Calculated properties

## orthorhombic Ba2ZnSb2 [Ibam], electrons as charge carriers
r²SCAN + SOC results
remark: The undoped crystal's own electrons and holes change the coefficient by 10 μV/K or more up to 10¹⁹ per cm³ at 600 K and up to 10²⁰ at 900 K, and the second set's often at heavier doping and lower temperature too. Those values, of which some even have their sign reversed, hang on the gap, and on giving electrons and holes the same relaxation time. r2SCAN usually makes a gap too narrow. HSE06 gives these bands a gap of 0.58 eV
highest power factor over relaxation time (with a coefficient of at least 100 microvolt per K, 600 K): 23 ×10¹⁰ W/(m K² s)

## monoclinic CsLi2(OH)3 [P21/m], hole carriers
HSE06 + SOC results
remark: The holes are so heavy that they may hop rather than move in bands, which the calculation assumes
highest power factor over relaxation time (300 K): 14 ×10¹⁰ W/(m K² s)
highest power factor over relaxation time (600 K): 16 ×10¹⁰ W/(m K² s)
highest power factor over relaxation time (900 K): 15 ×10¹⁰ W/(m K² s)

## CuIn5Se4S4 [P-42m], electrons
r²SCAN + SOC results
remark: The undoped crystal's own electrons and holes change the coefficient by 10 μV/K or more up to 10¹⁸ per cm³ at 900 K, and the second set's often at heavier doping and lower temperature too. Those values hang on the gap, and on giving electrons and holes the same relaxation time. r2SCAN usually makes a gap too narrow. HSE06 gives these bands a gap of 1.34 eV
highest power factor over relaxation time (300 K): 1.5 ×10¹⁰ W/(m K² s)
highest power factor over relaxation time (600 K): 4.1 ×10¹⁰ W/(m K² s)
highest power factor over relaxation time (900 K): 7.4 ×10¹⁰ W/(m K² s)

## In2GaAs3 [I-4m2], holes
r²SCAN + SOC results
remark: The undoped crystal's own electrons and holes change the coefficient by 10 μV/K or more up to 10¹⁹ per cm³ at 600 K and up to 10¹⁹ at 900 K, and the second set's often at heavier doping and lower temperature too. Those values, of which some even have their sign reversed, hang on the gap, and on giving electrons and holes the same relaxation time. r2SCAN usually makes a gap too narrow. HSE06 gives these bands a gap of 0.49 eV
highest power factor over relaxation time (300 K): 7.9 ×10¹⁰ W/(m K² s)
highest power factor over relaxation time (600 K): 27 ×10¹⁰ W/(m K² s)
highest power factor over relaxation time (900 K): 50 ×10¹⁰ W/(m K² s)

## monoclinic CaNb2F12 [C2], hole carriers
r²SCAN + SOC results
remark: The holes are so heavy that they may hop rather than move in bands, which the calculation assumes
highest power factor over relaxation time (300 K): 3.7 ×10¹⁰ W/(m K² s)
highest power factor over relaxation time (600 K): 4.0 ×10¹⁰ W/(m K² s)
highest power factor over relaxation time (900 K): 4.2 ×10¹⁰ W/(m K² s)

## monoclinic BaTiGeO5 [C2/c], hole carriers
r²SCAN + SOC results
highest power factor over relaxation time (300 K): 20 ×10¹⁰ W/(m K² s)
highest power factor over relaxation time (600 K): 24 ×10¹⁰ W/(m K² s)
highest power factor over relaxation time (900 K): 24 ×10¹⁰ W/(m K² s)

## black arsenic, hole carriers
r²SCAN + SOC results
remark: The undoped crystal's own electrons and holes change the coefficient by 10 μV/K or more up to 10¹⁹ per cm³ at 300 K, up to 10¹⁹ at 600 K and up to 10²⁰ at 900 K, and the second set's often at heavier doping and lower temperature too. Those values, of which some even have their sign reversed, hang on the gap, and on giving electrons and holes the same relaxation time. r2SCAN usually makes a gap too narrow. HSE06 gives these bands a gap of 0.28 eV
highest power factor over relaxation time (300 K): 12 ×10¹⁰ W/(m K² s)
highest power factor over relaxation time (600 K): 34 ×10¹⁰ W/(m K² s)
highest power factor over relaxation time (900 K): 57 ×10¹⁰ W/(m K² s)

## rhombohedral Ti2Ru3As2 [R3m], hole carriers
HSE06 + SOC results
highest power factor over relaxation time (300 K): 8.4 ×10¹⁰ W/(m K² s)
highest power factor over relaxation time (600 K): 26 ×10¹⁰ W/(m K² s)
highest power factor over relaxation time (900 K): 47 ×10¹⁰ W/(m K² s)

## tetragonal BaPt2S3 [P41212], hole carriers
r²SCAN + SOC results
remark: The undoped crystal's own electrons and holes change the coefficient by 10 μV/K or more up to 10¹⁸ per cm³ at 900 K, and the second set's often at heavier doping and lower temperature too. Those values hang on the gap, and on giving electrons and holes the same relaxation time. r2SCAN usually makes a gap too narrow. HSE06 gives these bands a gap of 2.06 eV
highest power factor over relaxation time (with a coefficient of at least 100 microvolt per K, 300 K): 4.8 ×10¹⁰ W/(m K² s)

## tetragonal AgGaSnTe4 [I-4], hole carriers
r²SCAN + SOC results
remark: The undoped crystal's own electrons and holes change the coefficient by 10 μV/K or more up to 10¹⁹ per cm³ at 900 K, and the second set's often at heavier doping and lower temperature too. Those values hang on the gap, and on giving electrons and holes the same relaxation time. r2SCAN usually makes a gap too narrow. HSE06 gives these bands a gap of 0.96 eV
highest power factor over relaxation time (with a coefficient of at least 100 microvolt per K, 300 K): 3.1 ×10¹⁰ W/(m K² s)
highest power factor over relaxation time (with a coefficient of at least 100 microvolt per K, 600 K): 20 ×10¹⁰ W/(m K² s)

## KNaTiO3 [C2/c], electrons
r²SCAN + SOC results
remark: The electrons are so heavy that they may hop rather than move in bands, which the calculation assumes
highest power factor over relaxation time (300 K): 8.3 ×10¹⁰ W/(m K² s)
highest power factor over relaxation time (600 K): 13 ×10¹⁰ W/(m K² s)
highest power factor over relaxation time (900 K): 14 ×10¹⁰ W/(m K² s)

## BaPt4As6 [C2/c], holes
HSE06 + SOC results
highest power factor over relaxation time (300 K): 13 ×10¹⁰ W/(m K² s)
highest power factor over relaxation time (600 K): 31 ×10¹⁰ W/(m K² s)
highest power factor over relaxation time (900 K): 43 ×10¹⁰ W/(m K² s)